Simulation summary

r²SCAN+rVV10 run on P-4m2 AlGaAs2(112) [zincblende (110)] on R32 Ga7Te10(01-12) finished: work of separation = 0.61 J/m^2, minimum distance across the interface d_min = 2.40 angstrom, interface dipole potential = -0.27 eV